Simulation summary

When orthorhombic AlTi6C4 (space group Cmcm, no. 63) is calculated with r2SCAN, the mean interband ε2 from 800 to 2500 nm is 25.
When ScZrIn2 (space group P4/mmm) is calculated with r2SCAN, the mean interband ε2 from 800 to 2500 nm is 21.